Simulation summary

ZrSiS (space group P4/nmm, no. 129) | r2SCAN, with faces that PET-OMat relaxed and DFT didn't | formation energy of a 5 nm nanoparticle (slabs relaxed with an MLIP only): -1.242 eV/atom
EuMg2Sb2 (space group P-3m1), face: (0 0 1) | r2SCAN+rVV10, with faces that PET-OMat relaxed and DFT didn't | formation energy of a 5 nm nanoparticle (slabs relaxed with an MLIP only): -0.806 eV/atom
UAsTe (space group P4/nmm, no. 129), face: (0 0 1) | r2SCAN, with faces that PET-OMat relaxed and DFT didn't | formation energy of a 5 nm nanoparticle (slabs relaxed with an MLIP only): -0.902 eV/atom
KSbB$_{2}$O$_{6}$ (space group R-3, no. 148) | r2SCAN, with faces that PET-OMat relaxed and DFT didn't | formation energy of a 5 nm nanoparticle (slabs relaxed with an MLIP only): -2.153 eV/atom
TaNaN$_{2}$ (space group R-3m, no. 166) | r2SCAN, with faces that PET-OMat relaxed and DFT didn't | formation energy of a 5 nm nanoparticle (slabs relaxed with an MLIP only): -1.035 eV/atom
cubic SnBaO$_{3}$ (space group Pm-3m, no. 221) | r2SCAN, with faces that PET-OMat relaxed and DFT didn't | formation energy of a 5 nm nanoparticle (slabs relaxed with an MLIP only): -2.353 eV/atom
CdBaOS (space group P6$_{3}$mc, no. 186) | r2SCAN, with faces that PET-OMat relaxed and DFT didn't | formation energy of a 5 nm nanoparticle (slabs relaxed with an MLIP only): -1.799 eV/atom